Compound & Space group & Functional & Remark & Ir spin moment [Bohr magnetons] & observed \\
\hline
honeycomb IrNa₂O₃ & - & r²SCAN0 & - & 0.51 & ordered moment = 0.22 μB (for Ir, zigzag order, neutron diffraction) \\
cubic IrHo & Pm3̄m, No. 221 & r2SCAN & 4f moments left out & 0.21 & - \\
B2 IrLu & Pm3̄m, No. 221 & optB88-vdW & - & 0.00 & - \\
cubic IrBaO₃ & Pm3̄m, No. 221 & PBE0 & - & 0.47 & - \\
CaIrO3 & Cmcm & r2SCAN & - & 0.41 & - \\